Computed values

Formula	System	Functional	Remark	Result
the reaction Mo(N(CH3)2)4* → Mo(CH3NCH2)(N(CH3)2)3* + H* on Si-terminated tetragonal MoSi2(112)	-	r2SCAN+rVV10//rev-vdW-DF2	the same calculation in rev-vdW-DF2 missed its lab check	activation barrier relative to the adsorbed reactant 1.25 eV; TS energy vs. gas-phase reactant -0.64 eV
surface dissociation step C₂H₆(ad) → 2 CH₃(ad) on molybdenum(110)	-	optB88-vdW//rev-vdW-DF2	the same calculation in rev-vdW-DF2 missed its lab check; only an estimate, as no saddle converged	activation barrier relative to the adsorbed reactant 1.35 eV; TS energy vs. gas-phase reactant 1.06 eV
the reaction CH3NCH* → CH2NCH* + H* on Ir(111)	-	r2SCAN+rVV10//rev-vdW-DF2	the same calculation in rev-vdW-DF2 missed its lab check	activation barrier relative to the adsorbed reactant 0.85 eV
the reaction Al(N(CH3)2)3Cl* → Al(N(CH3)2)3* + Cl* on Al/Ni-terminated NiAl(110)	-	RPBE//rev-vdW-DF2	-	activation barrier relative to the adsorbed reactant 0.41 eV
surface step CH₃C(CH₃)C(CH₃)CH₃(ads) → CH₃C(CH₂)C(CH₃)CH₃(ads) + H(ads) on CsCl-structured RuSi(110) with mixed Ru/Si termination	-	r2SCAN+rVV10//rev-vdW-DF2	the same calculation in rev-vdW-DF2 missed its lab check	activation barrier relative to the adsorbed reactant 0.90 eV; TS energy vs. gas-phase reactant 0.00 eV
decomposition of surface-bound CH₃OH to surface-bound CH₃O and hydrogen adatom on Ru(101̄5)	-	r2SCAN+rVV10//rev-vdW-DF2	the same calculation in rev-vdW-DF2 missed its lab check	activation barrier relative to the adsorbed reactant 0.45 eV; TS energy vs. gas-phase reactant -0.74 eV
cleavage of a bond to H in SiH₃N(C(CH₃)(NCH₃))(CH₃)* forming SiH₂N(C(CH₃)(NCH₃))(CH₃)* and H* on NiSi(111) terminated by a mixed Ni/Si layer	-	rev-vdW-DF2	this method missed its lab check; the barrier may be too low, as DFT didn't follow the whole path; it probably has a faster way to split	activation barrier relative to the adsorbed reactant 0.10 eV; TS energy vs. gas-phase reactant -2.27 eV
direct dissociation of CH* to adsorbed C and adsorbed H over W(110)	-	rev-vdW-DF2	this method missed its lab check	activation barrier relative to the adsorbed reactant 1.28 eV
reaction acac* → CH3C(CH)O* + CH3CO* on Cu(111)	acac: acetylacetonate	optB88-vdW//rev-vdW-DF2	the same calculation in rev-vdW-DF2 missed its lab check	activation barrier relative to the adsorbed reactant 1.38 eV
elementary step RhF₃* → RhF₂* + F* on the Si-terminated (011) surface of MnP-type RhSi (axes b < a < c)	-	RPBE//rev-vdW-DF2	a reactant or product has no intact minimum; further bonds break past the saddle	activation barrier relative to the adsorbed reactant 0.01 eV
*CH₃NCH → *CH₃N + *CH on the Si-terminated (111) facet of CoSi₂	-	RPBE//rev-vdW-DF2	-	activation barrier relative to the adsorbed reactant 1.59 eV
reaction Al(CH3)(Cp)* → Al(Cp)* + CH3* on Al/Rh-terminated RhAl(110)	-	RPBE//rev-vdW-DF2	-	activation barrier relative to the adsorbed reactant 0.77 eV
the reaction cyclo[CH2CHCHCHCHCHCHCH]* → cyclo[CCHCH2CHCHCHCHCH]* + H* on Al-terminated θ-CuAl2(001)	-	RPBE//rev-vdW-DF2	the surface itself rearranges	activation barrier relative to the adsorbed reactant 1.72 eV
SiI₃* dissociation into SiI₂* and I* on the Si-terminated C49-TiSi₂(021) surface (a < c < b)	-	optB88-vdW//rev-vdW-DF2	the same calculation in rev-vdW-DF2 missed its lab check; the surface itself rearranges; an adsorbate has partly split; DFT didn't follow the whole path; the saddle is mainly another motion than the bond's breaking	activation barrier relative to the adsorbed reactant 0.03 eV
the reaction CH3NH2* → CH3* + NH2* on Si-terminated NbSi2(10-12)	-	RPBE//rev-vdW-DF2	the surface itself rearranges	activation barrier relative to the adsorbed reactant 1.55 eV
splitting of chemisorbed CH₃C(CH₃)N into adsorbed CH₃C(CH₂)N and a hydrogen adatom on Si-terminated Mo₃Si(110)	-	optB88-vdW//rev-vdW-DF2	the same calculation in rev-vdW-DF2 missed its lab check	activation barrier relative to the adsorbed reactant 1.04 eV
reaction TaCp(CO)* → Ta(CO)* + (Cp)* on Al-terminated Al3Ta(110)	-	r2SCAN+rVV10//rev-vdW-DF2	the same calculation in rev-vdW-DF2 missed its lab check; only an estimate, as no saddle converged	activation barrier relative to the adsorbed reactant 3.00 eV
surface reaction CH₃CCHCCH₂_ads → CH₃CCHCCH_ads + H_ads on IrAl(110), Al/Ir termination	-	r2SCAN+rVV10//rev-vdW-DF2	the same calculation in rev-vdW-DF2 missed its lab check	activation barrier relative to the adsorbed reactant 0.48 eV
decomposition of surface-bound CH₂CH(CH₂)O to surface-bound CH₂CH(CH)O and hydrogen adatom on Rh(211)	-	r2SCAN+rVV10//rev-vdW-DF2	the same calculation in rev-vdW-DF2 missed its lab check; the slab's lower magnetic state isn't used	activation barrier relative to the adsorbed reactant 0.20 eV
splitting of chemisorbed SiCl₃OCH₃ into adsorbed SiCl₂OCH₃ and a chlorine adatom on Si-terminated TaSi₂(101̄2)	-	r2SCAN+rVV10//rev-vdW-DF2	the same calculation in rev-vdW-DF2 missed its lab check	activation barrier relative to the adsorbed reactant 0.65 eV; TS energy vs. gas-phase reactant 0.13 eV
the reaction Ta(CH3)(NH2)Cl2* → Ta(CH3)(NH)Cl2* + H* on N-terminated ε-TaN(10-11)	-	rev-vdW-DF2	this method missed its lab check	activation barrier relative to the adsorbed reactant 0.97 eV
reaction Ti(CH3CH(CH3)O)4* → Ti(CH3CH(CH3)O)3(CH3C(CH3)O)* + H* on N/Ti-terminated TiN(100)	-	r2SCAN+rVV10//rev-vdW-DF2	the same calculation in rev-vdW-DF2 missed its lab check; the barrier may be too low, as DFT didn't follow the whole path	activation barrier relative to the adsorbed reactant 1.87 eV; TS energy vs. gas-phase reactant -2.73 eV
CH₃CH₂CH₂CH₂(ads) → CH₃CH₂CH₂CH(ads) + H(ads) on Al-terminated γ-TiAl(110)	-	r2SCAN+rVV10//rev-vdW-DF2	the same calculation in rev-vdW-DF2 missed its lab check; the slab's lower magnetic state isn't used	activation barrier relative to the adsorbed reactant 0.72 eV
the reaction Al(Me-amd)(CH3)* → Al(CH3)* + Me-amd* on Al/Co-terminated CoAl(110)	Me-amd: N,N'-dimethylacetamidinate	RPBE//rev-vdW-DF2	-	activation barrier relative to the adsorbed reactant 0.32 eV